DFT results

At the r2SCAN+rVV10 level, a surface Zn atom (bonded to 2 F and O, and to Cl of the adsorbate; 1.4 Å below the adsorbate-free surface's top heavy atom) beside reacted HfCl4 (split into Cl3Hf (on F, O and Zn) and Cl (on Zn)) on fluorinated wurtzite ZnO(10-10), with 11.9 F per nm² (θ = 0.75 nm⁻²) (remark: the surface is metastable, as it has a lower form; other products may be lower) shows a smallest bonded Zn–F distance of 1.87 Å, a largest bonded Zn–F distance of 2.06 Å, a bond distance R(Zn–O) of 1.92 Å and a Zn–Cl bond length to the adsorbate of 2.49 Å.